DFT results

Formula, Symmetry, Functional, Absorption of a small sphere in water (400 to 700 nm) [μm²/μm³], Absorption of a small sphere in water (700 to 1350 nm) [μm²/μm³]
Mg4RhAu3, P4/mmm, DFT (r2SCAN), 15, 2.4
Pd3PtGe, C2/m, DFT (r2SCAN), 18, 4.4
La4Ni2In3, "P2/m, no. 10", DFT (r2SCAN), 17, 5.5
La2Rh3IrSi4, "P-4m2, no. 115", DFT (r2SCAN), 17, 7.0
KU2Se6, "Immm, no. 71", r2SCAN+rVV10, 15, 4.3
LaPt4In6, "I-42m, no. 121", DFT (r2SCAN), 11, 3.2
VFeB4, "P6/mmm, no. 191", DFT (r2SCAN), 15, 3.3
Hf2InP, "R-3m, no. 166", DFT (r2SCAN), 13, 4.4
Ag2Ta3TeS6, "Amm2, no. 38", DFT (r2SCAN), 8.7, 2.0
CaAg4Al8Si, "P4mm, no. 99", DFT (r2SCAN), 11, 7.6
Ni2BiS, "I-42d, no. 122", DFT (r2SCAN), 17, 4.3
Ba2Pd3Sn, "R-3m, no. 166", DFT (r2SCAN), 21, 7.2
Ca2Rh5AlSi2, "P4/mbm, no. 127", DFT (r2SCAN), 20, 6.1
BaScPd, "P4/nmm, no. 129", DFT (r2SCAN), 34, 6.6
LaCu5In7, "Imm2, no. 44", DFT (r2SCAN), 12, 3.1
PdAuZn5, P4/mmm, DFT (r2SCAN), 20, 1.7
Th2Rh5Ge2, "P4/mmm, no. 123", DFT (r2SCAN), 15, 3.8
La5ZnGa4, "P4/mmm, no. 123", DFT (r2SCAN), 16, 3.7
V2Ru5P, Pbam, DFT (r2SCAN), 6.1, 1.9
CaNiCu2, "R3m, no. 160", DFT (r2SCAN), 20, 7.8
LaFe2Ga2B, "P4/mmm, no. 123", DFT (r2SCAN), 15, 6.0
Pd2CuP, "Pnma, no. 62", DFT (r2SCAN), 19, 6.2
Y6Ag5In, "Cmmm, no. 65", DFT (r2SCAN), 26, 9.0
AgSn2, "I4/mcm, no. 140", DFT (r2SCAN), 8.4, 2.3